DFT results

Within r²SCAN+rVV10, a Mn_Fe center in tetragonal WFeCo2 (P4/mmm) (on 1 of 8 sublattice sites) (remark: doubtful: the cells may be in different spin or electronic states, so their differences needn't come from the stated change) is found to have a substitutional energy of -2.22 eV. Within DFT (PBEsol), a (001) slab of tetragonal Co4Pt3 (I4/mmm) (film thickness 12.5 Å) is found to have a magnetic moment per atom of 1.14 μB/atom. An Au_Rh center (next to 7 Mg, 6 Rh and 1 V) in rhombohedral Mg3VRh4 (R-3m) (on 1 of 16 sublattice sites) was studied in rev-vdW-DF2 (remark: doubtful: it includes the strain energy of another functional's geometry), where its substitutional energy equals 0.11 eV. Within HISS, a (100) film of BaMgAsF (about 11 Å thick (on the ordered crystal's own axes), with P for the outermost As) is found to have an ionization potential (IP) of 4.17 eV. Within DFT (PBEsol), a (100) slab of tetragonal MnPd8 (I4/mmm) (film thickness 8.2 Å) is found to have a magnetic moment per atom of 0.63 μB/atom. Within r2SCAN meta-GGA, a B_N center (site 4 of 8) in trigonal Ti2Mo5CrN8 (P3m1) (3.12% B doping) (remark: doubtful) is found to have an electronic density of states near the Fermi level (within about 0.4 eV) of 0.420 states/eV per atom, a spin polarization near the Fermi level of -6.95 %, a net spin magnetic moment per cell of 0.764 μ_B and a maximum atom-resolved spin moment of 2.121 μ_B. Within HSE06 hybrid DFT, a neutral Li_i center in monoclinic Cs3KAu2P2 (Pm) (32-atom supercell) is found to have a calculated largest energy gap near the Fermi level of 1.410 eV and a calculated energy gap between occupied and unoccupied states of 0.000 eV. monoclinic ScHf2TaC4 (P2/m) was studied in r2SCAN meta-GGA, where its electronic density of states near the Fermi level (within about 0.4 eV) equals 0.138 states/eV per atom.